Computed values

Calculations on m-Hf$_{0.5}$Zr$_{0.5}$O$_{2}$ (space group P21/c) with substitutional La at 6.25% and Si at 3.12% of cation sites plus charge-compensating vacancies at 1.56% of O sites (zero stress, one Zr$_{15}$Hf$_{14}$La$_{2}$SiO$_{63}$ special quasirandom structure (SQS)) with HSE06 hybrid DFT (remark: not checked against measurements) yield an average high-frequency dielectric constant ε$_{∞}$ of 4.28.

With DFT (PBEsol), we obtain for the tetragonal (P42/nmc) phase of Hf$_{0.5}$Zr$_{0.5}$O$_{2}$ doped with Ca on 6.25% of cation sites, with 3.12% of the O sites vacant for charge compensation (film constrained in plane to the (111) net of the polar phase, biaxially strained by -2%, own lowest-energy orientation, alloy modeled by one Hf$_{15}$Zr$_{15}$Ca$_{2}$O$_{62}$ SQS) (remark: not checked against measurements; the tetragonal cell is distorted, and is tetragonal only on average) an average high-frequency dielectric constant ε$_{∞}$ of 5.18.

Calculations on the tetragonal (P42/nmc) phase of Hf$_{0.5}$Zr$_{0.5}$O$_{2}$ doped with La on 6.25% of cation sites, with 1.56% of the O sites vacant for charge compensation (film constrained in plane to the (111) net of the polar phase, biaxially strained by -3%, own lowest-energy orientation, alloy modeled by one Hf$_{15}$Zr$_{15}$La$_{2}$O$_{63}$ SQS) with r2SCAN+rVV10 (remark: not checked against measurements; the tetragonal cell is distorted, and is tetragonal only on average) yield an average high-frequency dielectric constant ε$_{∞}$ of 4.72.

Calculations on gallium and tantalum co-doped ZrO$_{2}$, monoclinic P21/c polymorph, 12.5% and 12.5% of cation sites respectively (zero stress, one Zr$_{24}$Ga$_{4}$Ta$_{4}$O$_{64}$ special quasirandom structure (SQS)) with r2SCAN+rVV10 (remark: not checked against measurements) yield an average high-frequency dielectric constant ε$_{∞}$ of 4.90.

With DFT-LDA, we obtain for monoclinic (P21/c) ZrO2 with Ge on 18.8% of the cation sites (stress-free, one quasi-random Zr26Ge6O64 cell) (remark: not checked against measurements) an average high-frequency dielectric constant ε$_{∞}$ of 5.18.

Calculations on HfO$_{2}$:Ce (P21/c monoclinic, Ce on 6.25% of cation sites) with the dopants filling neighbouring cation layers in turn, the layers normal to the b axis of the polar phase (unstrained Hf$_{30}$Ce$_{2}$O$_{64}$ supercell) with r2SCAN meta-GGA (remark: not checked against measurements) yield an average high-frequency dielectric constant ε$_{∞}$ of 4.68.

With r2SCAN+rVV10, we obtain for monoclinic P21/c ZrO$_{2}$ with 6.25% cation-site Co doping and 3.12% of O sites vacant for charge compensation (zero stress, one Zr$_{30}$Co$_{2}$O$_{62}$ special quasirandom structure (SQS)) (remark: not checked against measurements) an average high-frequency dielectric constant ε$_{∞}$ of 4.85.

With r2SCAN+rVV10, we obtain for P42/nmc-phase Hf$_{0.5}$Zr$_{0.5}$O$_{2}$ with 3.12% O-site vacancies left uncompensated (zero stress, one Hf$_{16}$Zr$_{16}$O$_{62}$ special quasirandom structure (SQS)) (remark: not checked against measurements) an average high-frequency dielectric constant ε$_{∞}$ of 5.36.

With DFT-LDA, we obtain for tetragonal (P42/nmc) HfO2 with Ba on 3.12% of the cation sites and compensating vacancies on 1.56% of the O sites (clamped to the polar phase's (001) plane at 0% biaxial strain, in its own lowest orientation, one quasi-random Hf31BaO63 cell) (remark: not checked against measurements; the tetragonal cell is distorted, and is tetragonal only on average) an average high-frequency dielectric constant ε$_{∞}$ of 5.14.

Calculations on polar orthorhombic (Pca21) Hf0.5Zr0.5O2 with Yb on 12.5% of the cation sites and compensating vacancies on 3.12% of the O sites (stress-free, one quasi-random Hf14Zr14Yb4O62 cell) with HSE06 hybrid DFT (remark: not checked against measurements) yield an average high-frequency dielectric constant ε$_{∞}$ of 4.41.

With DFT-LDA, we obtain for tetragonal (P42/nmc) HfO2 with Gd on 6.25% of the cation sites and compensating vacancies on 1.56% of the O sites (clamped to the polar phase's (001) plane at +1% biaxial strain, in its own lowest orientation, one quasi-random Hf30Gd2O63 cell) (remark: not checked against measurements; the tetragonal cell is distorted, and is tetragonal only on average) an average high-frequency dielectric constant ε$_{∞}$ of 4.88.

With DFT (PBEsol), we obtain for lanthanum and tungsten co-doped HfO$_{2}$, monoclinic P21/c polymorph, 12.5% and 6.25% of cation sites respectively (zero stress, one Hf$_{26}$La$_{4}$W$_{2}$O$_{64}$ special quasirandom structure (SQS)) (remark: not checked against measurements; the monoclinic phase is strongly distorted) an average high-frequency dielectric constant ε$_{∞}$ of 5.04.

With r2SCAN+rVV10, we obtain for P21/c-phase HfO$_{2}$ with 12.5% of the cation sites taken by Al and 6.25% of the anion sites taken by F (zero stress, one Hf$_{28}$Al$_{4}$O$_{60}$F$_{4}$ special quasirandom structure (SQS)) (remark: not checked against measurements) an average high-frequency dielectric constant ε$_{∞}$ of 4.30.

Calculations on ZrO$_{2}$:(La,Cl) in the polar Pca2₁ phase, 3.12% cation-site La and 1.56% anion-site Cl (zero stress, one Zr$_{31}$LaO$_{63}$Cl special quasirandom structure (SQS)) with r2SCAN meta-GGA (remark: not checked against measurements) yield an average high-frequency dielectric constant ε$_{∞}$ of 5.05.

With DFT-LDA, we obtain for tetragonal P42/nmc ZrO$_{2}$ with Gd substituting 12.5% of the cation sites and F substituting 6.25% of the anion sites (zero stress, one Zr$_{28}$Gd$_{4}$O$_{60}$F$_{4}$ special quasirandom structure (SQS)) (remark: not checked against measurements) an average high-frequency dielectric constant ε$_{∞}$ of 5.30.

Calculations on polar orthorhombic (Pca21) HfO2 with Sn on 18.8% of the cation sites (stress-free, one quasi-random Hf26Sn6O64 cell) with HSE06 hybrid DFT (remark: not checked against measurements) yield an average high-frequency dielectric constant ε$_{∞}$ of 4.34.

With r2SCAN+rVV10, we obtain for the tetragonal P42/nmc phase of HfO$_{2}$ with Al (12.5% of cation sites) and Si (6.25% of cation sites), charge-balanced by vacancies on 3.12% of the O sublattice (zero stress, one Hf$_{26}$Al$_{4}$Si$_{2}$O$_{62}$ special quasirandom structure (SQS)) (remark: not checked against measurements; the tetragonal cell is distorted, and is tetragonal only on average) an average high-frequency dielectric constant ε$_{∞}$ of 4.40.

With DFT-LDA, we obtain for aluminum and tantalum co-doped HfO$_{2}$, monoclinic P21/c polymorph, 3.12% and 3.12% of cation sites respectively (zero stress, one Hf$_{30}$AlTaO$_{64}$ special quasirandom structure (SQS)) (remark: not checked against measurements) an average high-frequency dielectric constant ε$_{∞}$ of 4.99.

With r2SCAN meta-GGA, we obtain for ZrO$_{2}$ (polar orthorhombic Pca2₁) doped with Co on 9.38% of the cation sublattice and charge-balanced by vacancies on 4.69% of O sites (zero stress, one Zr$_{29}$Co$_{3}$O$_{61}$ special quasirandom structure (SQS)) (remark: not checked against measurements) an average high-frequency dielectric constant ε$_{∞}$ of 4.98.

Calculations on (Ga, V)-codoped t-ZrO$_{2}$ (P42/nmc) with dopants on 6.25% and 6.25% of cation sites, respectively (zero stress, one Zr$_{28}$Ga$_{2}$V$_{2}$O$_{64}$ special quasirandom structure (SQS)) with r2SCAN meta-GGA (remark: not checked against measurements; the tetragonal cell is distorted, and is tetragonal only on average) yield an average high-frequency dielectric constant ε$_{∞}$ of 5.06.

Calculations on Hf$_{0.5}$Zr$_{0.5}$O$_{2}$ (polar orthorhombic Pca2₁) doped with Be on 9.38% of the cation sublattice and charge-balanced by vacancies on 4.69% of O sites (zero stress, one Zr$_{15}$Hf$_{14}$Be$_{3}$O$_{61}$ special quasirandom structure (SQS)) with r2SCAN meta-GGA (remark: not checked against measurements) yield an average high-frequency dielectric constant ε$_{∞}$ of 4.65.

With r2SCAN meta-GGA, we obtain for ZrO$_{2}$ (polar orthorhombic Pca2₁) doped with Bi on 6.25% of the cation sublattice and charge-balanced by vacancies on 1.56% of O sites (zero stress, one Zr$_{30}$Bi$_{2}$O$_{63}$ special quasirandom structure (SQS)) (remark: not checked against measurements) an average high-frequency dielectric constant ε$_{∞}$ of 5.12.

Calculations on tetragonal (P42/nmc) Hf0.5Zr0.5O2 with Ce on 6.25% of the cation sites (clamped to the polar phase's (111) plane at +1% biaxial strain, in its own lowest orientation, one quasi-random Hf15Zr15Ce2O64 cell) with DFT-LDA (remark: not checked against measurements) yield an average high-frequency dielectric constant ε$_{∞}$ of 5.56.

Calculations on monoclinic (P21/c) Hf0.5Zr0.5O2 with Se on 3.12% of the anion sites (zero stress, one Hf$_{16}$Zr$_{16}$O$_{62}$Se$_{2}$ special quasirandom structure (SQS)) with r2SCAN+rVV10 (remark: not checked against measurements) yield an average high-frequency dielectric constant ε$_{∞}$ of 5.08.